When Ge at the P position (GeP) (6-fold site) in Ca3Al2P4 [#15] (1 in 16) is calculated with DFT-r2SCAN, the a is 12.71 Å, the b is 9.854 Å, the unit cell dimension c is 6.446 Å, the mean dopant–neighbour distance over the 2 closest atoms is 2.451 Å and the atomic volume change ΔΩ/Ω_0 is 0.736 %.
We ran DFT-r2SCAN on Pb substituting for Al in Zr6AlC4 [P21/m] (1 in 4) and found that its a is 3.397 Å, its b is 17.83 Å, its unit cell dimension c is 5.897 Å, its mean dopant–neighbour distance over the 6 closest atoms is 2.903 Å and its atomic volume change ΔΩ/Ω_0 is 0.968 %.
When In5AlN5As [#156] is calculated with DFT-r2SCAN, the a is 3.543 Å and the unit cell dimension c is 18.09 Å.
When As at the Se position (AsSe) in Li3TaSSe3 [#160] (1 in 12) is calculated with DFT-HSE06, the a is 8.764 Å, the unit cell dimension c is 10.93 Å, the mean dopant–neighbour distance over the 4 closest atoms is 2.712 Å and the atomic volume change ΔΩ/Ω_0 is 0.301 %.